First-principles data

We ran r2SCAN+rVV10 on SrSnGeSe4 (space group Cc) and found that its net magnetization is 0.00 μB/atom.